Simulation summary

LAK ΔSCF on r²SCAN geometries run on a-InGaZnO4 at a low density of 4.75 g/cm³, O atom (neighbours Ga at 1.89 Å (which has 4 O), Zn at 2.00 Å (2 O), Zn at 2.13 Å (4 O), In at 2.21 Å (5 O); 2.5 Å from the defect) at an O vacancy (charge 0; the missing O was bonded to 2 In and 1 Zn; nearest metals Zn at 1.6 Å, In at 1.9 Å, In at 2.5 Å, Ga at 3.0 Å and Ga at 3.5 Å) (remark: not checked against measurements; a learned potential made the glass) finished: O 1s binding energy relative to the average for oxygen in the defect-free film = 0.18 eV